Calculated properties

[GGA-PBE] TaNbAl6 (C2/m), (010) surface, 9.6 Å film: electron work function = 4.1 eV
[GGA-PBE] Al2InN3 (P-3m1, no. 164), (10-10)-oriented surface, 10.5 Å thick film: electron work function = 4.5 eV